First-principles data

r2SCAN with HSE06 band edges predicts that Co incorporated on the Hf sublattice in HfLiRbS3 [Cmcm] has a zero-phonon transition energy for electron capture by the q = -1 defect of 1.27 eV, a structural relaxation energy after a defect of charge -1 captures an electron of 0.75 eV, an average phonon energy for electron capture in charge state -1 of 33 meV, a lower bound on the HR factor for electron capture at charge -1 of 23.0, a classical barrier height E_b for radiationless electron capture at defect charge -1 of 0.09 eV and a vertical emission energy for radiative electron capture by the -1 state of 0.52 eV.

r2SCAN+U predicts that the Cs2NiN4O12(010) surface [P-1] (terminated by half a plane of O over half a plane of O, half a plane of O, N, half a plane of O and N, from the bulk band edges) has a conduction band minimum below the vacuum level of 3.81 eV.